mBJ gives Cs₃KV₄N₈ [P4̄m2] (remark: doubtful) a hole mass (harmonic mean over directions) of 0.353 m_e.
rVV10 predicts that a thin (100)-oriented layer of ScMnSi (~8 Å thick, indexed on the ordered crystal's axes) has a net magnetic moment of 0.61 μB per atom.